DFT results

Ge4 Ni3 Pd1 (Pm), at 3 GPa | PBE | longest distance from Ni to its first shell of neighbours 2.865 Å | change in volume -2.164 %
Fe6 P17 Tm6 (I-43m) | PBE | lattice constant a 9.909 Å
Hf1 S4 Zr1 (P-3m1), -2.4% uniaxial strain along [1-100] | LDA | mean electron effective mass 0.46 m_e
SnSiO4 (C2221) | PBE+D3(BJ) | hole mass (harmonic mean over directions) 3.944 m_e